First-principles data

When Pt3W (I4/mmm) is calculated with WC, the density of electronic states g(E) within roughly 0.2 eV on either side of the Fermi level is 0.698 states/eV per atom and the average electron speed at the Fermi level is 4.204 10⁵ m/s.